r²SCAN+rVV10 gives Cs3UNp2S6 (C2/m) a density of states at the Fermi level of 0.13 per eV per atom.
DFT (r2SCAN) predicts that Ti₅Sb₃P (P6₃/mcm) has a resistivity–mean free path product along the worst axis of 21.1 ×10⁻¹⁶ Ω m².
r²SCAN+rVV10 gives C₂₂H₃₂N₁₂O₁₀Zn (P1̄) an enthalpy of formation of -0.4 eV/atom.
DFT (r2SCAN) predicts that CoIr2 (Cm) has an average Bader volume per Co atom of 10.0 Å³ and an average Bader volume per Ir atom of 15.1 Å³.
r²SCAN+rVV10 gives TlAtBr2 (R-3m) an electron effective mass m* of 0.59 m₀.
r²SCAN+rVV10 gives Cs2AmCl8 (C2/m) an effective mass of holes at 19° to the bc-plane normal of 0.88 m₀.
DFT (r2SCAN) gives ScHfZr₂O (P4/mmm) a Vzz at the Sc nucleus of -1.16 ×10²¹ V/m², a Sc-site field-gradient asymmetry parameter of 0.00, a Sc quadrupolar coupling magnitude of 6.16 MHz, a highest zero-field quadrupole resonance frequency of the Sc nuclei of 1.32 MHz, a Vzz at the Hf nucleus of 2.81 ×10²¹ V/m² and a Hf-site field-gradient asymmetry parameter of 0.00.
r²SCAN+rVV10 predicts that Fr₄OsO₄ (I4/m) has a volume per atom of 26 A^3/atom.
DFT (r2SCAN) predicts that Y6BSe3S2 (C2/m) has a reflectivity (450 nm) of 19 %, a reflectivity (550 nm) of 24 %, a reflectivity (633 nm) of 32 % and a reflectivity (650 nm) of 33 %.
DFT (r2SCAN) gives Zr₃Tc (Immm) a resistivity–mean free path product along the worst axis of 13.6 ×10⁻¹⁶ Ω m².
r²SCAN+rVV10 predicts that KSn₂Se₄ (Cm) has a closest Sn–Se contact distance of 2.48 angstrom and a closest K–Se contact distance of 3.27 angstrom.
r²SCAN+rVV10 gives Sr₃Ag₂Sb₃ (Cmcm) a partial DOS of Sr 4d states at EF per eV and Sr atom of 0.18, a partial DOS of Ag 4d states at EF per eV and Ag atom of 0.059, a partial DOS of Sb 5s states at EF per eV and Sb atom of 0.026 and a partial DOS of Sb 5p states at EF per eV and Sb atom of 0.43.
DFT (r2SCAN) predicts that ScMgCoPt (F4̄3m) has an enthalpy of formation of -0.6 eV/atom.
DFT (r2SCAN) gives La₄CO₂S (P2/m) an absorptive part of the interband relative permittivity at 3 eV of 2.7 and an absorptive part of the interband relative permittivity at 5 eV of 4.2.
DFT (r2SCAN) predicts that CuAuGa₂O₄ (P6̄m2) has an enthalpy of formation of -1.4 eV/atom.
DFT (r2SCAN) gives La2Pd (Pnma) an average QTAIM charge of La of 1.02 e and an average QTAIM charge of Pd of -2.03 e.